Calculated properties

Rb2KCu2Cl7 (I4/mmm) / HSE06 hybrid DFT / computed electronic band gap: 0.00 eV
Ag3SbBr2F6 (C2/m) / HSE06 hybrid DFT / computed electronic band gap: 2.76 eV
C7H7LaN2O8 (P-1) / HSE06 hybrid DFT / computed electronic band gap: 4.42 eV
La6PdCl11 (C2/m) / HSE06 hybrid DFT / computed electronic band gap: 0.37 eV
SrPdBN (P4/nmm) / HSE06 hybrid DFT / computed electronic band gap: 0.23 eV
Pb2Mn3(HPO4)2(PO4)2 (P21/c) / HSE06 hybrid DFT / computed electronic band gap: 4.76 eV
ZrPd6Sn (P4/mmm) / r2SCAN meta-GGA / computed electronic band gap: 0.00 eV
SrEuNb4O12 (Amm2) / HSE06 hybrid DFT / computed electronic band gap: 0.37 eV
Ag3PuCl2F6 (P-1) / HSE06 hybrid DFT / computed electronic band gap: 0.10 eV
La2RuAgGa (P21/m) / r2SCAN meta-GGA / computed electronic band gap: 0.00 eV
C26H28CoN4O12 (P-1) / HSE06 hybrid DFT / computed electronic band gap: 3.63 eV
Ag(HF2)F3 (P-1) / HSE06 hybrid DFT / computed electronic band gap: 1.75 eV
HgGa2Se3S (P1) / HSE06 hybrid DFT / computed electronic band gap: 2.05 eV
Tl3IBr2 (Immm) / HSE06 hybrid DFT / computed electronic band gap: 2.56 eV
Fr2LiAlAs2 (Ibam) / HSE06 hybrid DFT / computed electronic band gap: 1.73 eV
C11H17NO3S (P-1) / HSE06 hybrid DFT / computed electronic band gap: 5.10 eV
TiTa5Pt2 (P-4m2) / r2SCAN meta-GGA / computed electronic band gap: 0.00 eV
Rb4PtSi2O7 (P-1) / HSE06 hybrid DFT / computed electronic band gap: 4.27 eV
CsSrDyCl6 (P312) / HSE06 hybrid DFT (remark: 4f levels left out) / computed electronic band gap: 6.99 eV
Fr2RbH3 (I4/mmm) / HSE06 hybrid DFT / computed electronic band gap: 3.02 eV
KFeInF6 (C2/c) / HSE06 hybrid DFT / computed electronic band gap: 2.79 eV
Na2LiAs (P63/mmc) / HSE06 hybrid DFT / computed electronic band gap: 1.14 eV
Ni6Au2NS (R-3m) / r2SCAN meta-GGA / computed electronic band gap: 0.00 eV
ClO2 (chlorine dioxide) (Pbca) / r²SCAN+rVV10 / computed electronic band gap: 0.96 eV
Hf3MoMn8 (P1) / r2SCAN meta-GGA / computed electronic band gap: 0.00 eV
Sc5Pd2In4 (Pbam) / r2SCAN meta-GGA / computed electronic band gap: 0.00 eV
Cs2SiB4S9 (C2) / HSE06 hybrid DFT / computed electronic band gap: 3.34 eV
Li2GdTmF8 (I-4) / HSE06 hybrid DFT (remark: 4f levels left out) / computed electronic band gap: 10.09 eV
Na3TlCe2Se6 (C2/m) / r²SCAN+rVV10 / computed electronic band gap: 0.00 eV
AgMn3Sn2S8 (R3m) / r2SCAN meta-GGA / computed electronic band gap: 0.00 eV
PuIBrF (R3m) / HSE06 hybrid DFT / computed electronic band gap: 2.65 eV
C4H8Cl3NO (Cc) / r²SCAN+rVV10 / computed electronic band gap: 4.04 eV